Computed values

crystal  system  functional  vibrational zero-point correction to ΔE‡ with respect to the pre-reaction adsorption complex [eV]  ZPE(TS) − ZPE(separated reactants) [eV]  ΔZPE for reactant adsorption [eV]  zero-point contribution to ΔE_rxn from separated reactants to separated products [eV]
slab of Si(111) whose top-layer atoms are each capped with one H  etch step (*Si)GeHCl2 + HCl(g) → *SiH + GeHCl3(g) (HCl breaking the last Ge-Si back bond), cell area 1.15 nm²  r2SCAN+rVV10  -0.07  -0.04  0.03  0.05